Simulation summary

optB88-vdW gives Ga2AsP (Cm) an energy of mixing from GaAs and GaP in the P63mc structure of 7.712 meV/atom.